Hg₂SeO₂F₂ (P2/c) | r2SCAN+rVV10 | average Hg Bader charge: 0.68 e | average Se Bader charge: 2.17 e | average O Bader charge: -1.06 e | average F Bader charge: -0.70 e
Y₆Mg₅Al (Cmmm) | DFT (r2SCAN) | average Y Bader charge: 1.09 e | average Mg Bader charge: -0.80 e | average Al Bader charge: -2.54 e
Au₄Sb (I4/m) | DFT (r2SCAN) | average Au Bader charge: -0.16 e | average Sb Bader charge: 0.65 e
Ba2Sr6Pd (Fm-3m) | DFT (r2SCAN) | average Ba Bader charge: 0.44 e | average Sr Bader charge: 0.30 e | average Pd Bader charge: -2.69 e
Ti4Ta2C5 (C2/m) | DFT (r2SCAN) | average Ti Bader charge: 1.62 e | average Ta Bader charge: 1.70 e | average C Bader charge: -1.98 e
BaSrY₄O₈ (Pmc2₁) | DFT (r2SCAN) | average Ba Bader charge: 1.51 e | average Sr Bader charge: 1.58 e | average Y Bader charge: 2.19 e | average O Bader charge: -1.48 e
LaCo₃Ge₂ (P6₃/mmc) | DFT (r2SCAN) | average La Bader charge: 1.45 e | average Co Bader charge: -0.07 e | average Ge Bader charge: -0.62 e
Ba₂Y₂Zn₈O₁₃ (Cm) | DFT (r2SCAN) | average Ba Bader charge: 1.59 e | average Y Bader charge: 2.22 e | average Zn Bader charge: 1.24 e | average O Bader charge: -1.35 e
AgIrS₂ (P2/c) | DFT (r2SCAN) | average Ag Bader charge: 0.35 e | average Ir Bader charge: 0.61 e | average S Bader charge: -0.48 e
Nd2ScSi2 (P4/mbm) | DFT (r2SCAN) | average Nd Bader charge: 1.22 e | average Sc Bader charge: 0.95 e | average Si Bader charge: -1.70 e
C₅H₄NBr₃ (C2/m) | r2SCAN+rVV10 | average C Bader charge: 0.23 e | average H Bader charge: 0.24 e | average N Bader charge: -1.36 e | average Br Bader charge: -0.24 e
Mg3In2Sn6 (P-1) | DFT (r2SCAN) | average Mg Bader charge: 1.44 e | average In Bader charge: -0.17 e | average Sn Bader charge: -0.66 e